DFT results

isolated W adatom on one Al layer pseudomorphic with Ru(0001)
functional: RPBE
remark: not checked against measurements; functionals disagree on its spin; the added element's arrangement is assumed
activation energy for adatom hopping along the easiest direction: 0.262 eV

Au adatom on bare TiN(100)
functional: RPBE
remark: the same calculation in r2SCAN+rVV10 missed its lab check on barriers; the program warned about an electronic state
activation energy for adatom hopping along the easiest direction: 0.105 eV

single F atom on pristine α-Al2O3(0001)
functional: rev-vdW-DF2
remark: the same calculation in r2SCAN+rVV10 missed its lab check on barriers
activation energy for adatom hopping along the easiest direction: 2.531 eV

a single Ru adatom on one layer of pseudomorphic W on Ta(110)
functional: PBEsol
remark: not checked against measurements; the added element's arrangement is assumed
activation energy for adatom hopping along the easiest direction: 0.851 eV

Mo(110) with a single Mo adatom
functional: r2SCAN+rVV10
remark: this method missed its lab check on barriers
activation energy for adatom hopping along the easiest direction: 0.585 eV

single Ru adatom on W(110) with 0.25 ML Zn substituted into the top layer
functional: RPBE
remark: not checked against measurements; the added element's arrangement is assumed
activation energy for adatom hopping along the easiest direction: 1.507 eV

Ge on graphene (one adsorbed atom)
functional: rev-vdW-DF2
remark: the same calculation in r2SCAN+rVV10 missed its lab check on barriers
activation energy for adatom hopping along the easiest direction: 0.008 eV

a single Ru adatom on Cu(111) with Mg in a quarter of its top layer
functional: r2SCAN+rVV10 in VASP
remark: not checked against measurements; functionals disagree on its spin; the added element's arrangement is assumed
activation energy for adatom hopping along the easiest direction: 0.935 eV

W_1 on monolayer MoSe2
functional: rev-vdW-DF2
remark: the same calculation in r2SCAN+rVV10 missed its lab check on barriers; the adatom is metastable, as it's lower once it enters or rearranges the surface; it may sink or react before it hops
activation energy for adatom hopping along the easiest direction: 0.479 eV

a single Ir adatom on two layers of pseudomorphic Pt on Ir(111)
functional: PBEsol
remark: not checked against measurements; functionals disagree on its spin; the added element's arrangement is assumed
activation energy for adatom hopping along the easiest direction: 0.243 eV

a single Zn adatom on Si(111), with one CH3 on each top Si atom
functional: PBEsol
remark: the same calculation in r2SCAN+rVV10 missed its lab check on barriers
activation energy for adatom hopping along the easiest direction: 0.003 eV

a single Pt adatom on bare GaN(10-10)
functional: PBEsol
remark: the same calculation in r2SCAN+rVV10 missed its lab check on barriers
activation energy for adatom hopping along the easiest direction: 0.793 eV
second-lowest directional hopping barrier for surface diffusion: 1.442 eV